crystal & system & theory & remark & Bader charge of the reacting Ga atom at the transition state [e] & Bader charge of the reacting N atom at the transition state [e] & Bader charge of the reacting C atom at the transition state [e] & Bader charge of the reacting F atom at the transition state [e] \\
\hline
unpassivated GaN(10-10) surface & etch step CH2F2(g) → CH2F (on 1 N) + F (on 1 Ga) (CH2F2 breaking its C-F bond), cell area 0.99 nm² & r²SCAN+rVV10 & charges from the smooth valence density & 1.72 & -1.50 & 0.74 & -0.70 \\